When asymmetric high-angle grain boundary in bcc Mo, Σ33 (-2 -13 5)/(-3 -3 2), 33.6°, with interstitial C impurity (site at rank 72 of 76 in descending stability according to a machine-learned interatomic potential, solute atoms per area 0.72 nm⁻²) is calculated with DFT (PBEsol) (remark: not checked against measurements), the segregation energy from its most stable site in bulk Mo (negative if bound) is 0.04 eV.